Computed values

Formula, Symmetry, Theory, Remark, Heat of formation [eV per atom]
In4P3Te, Pm-3m, DFT-PBEsol, -, 0.0
YPd₅Te, P4/mmm, DFT-r2SCAN, -, -0.7
CrB-type NbB, -, DFT-r2SCAN, -, -0.9
AlGaSnI₆, R3, SCAN+rVV10, -, -0.8
Ag2HfZn3, P4/mmm, optB86b-vdW, doubtful: it includes the strain energy of another functional's geometry, -0.1
ordered Hf₀.₂₅Zr₀.₇₅O₂, P1, BEEF-vdW, -, -3.5
Mg₂Zn₃STe₄, R3m, MS-B86bl, doubtful: it includes the strain energy of another functional's geometry, -0.7
Fe₂AlGe, P4/mmm, RPA@PBEsol, doubtful: it includes the strain energy of another functional's geometry, -0.1